Crystal	System	Functional	Remark	log10 of the reverse rate coefficient in s⁻¹ per surface site at 300 °C, for unit coverages of the reacting species
the reaction SiH(CH3)2* → Si(CH3)2* + H* on Ru(0001)	-	harmonic transition-state theory on r2SCAN+rVV10//rev-vdW-DF2	the same calculation in rev-vdW-DF2 missed its lab check on barriers	12.4
dissociation of adsorbed Si<sub>2</sub>H<sub>6</sub> into adsorbed SiH<sub>3</sub>SiH<sub>2</sub> and H on (CH<sub>3</sub>)<sub>3</sub>CN-precovered Mo(110) (2.9 (CH<sub>3</sub>)<sub>3</sub>CN per nm²)	lateral cell area: 1.75 nm²	harmonic transition-state theory on RPBE//rev-vdW-DF2	an adsorbed state may be short-lived; the saddle is mainly another motion than the bond's breaking	-9.5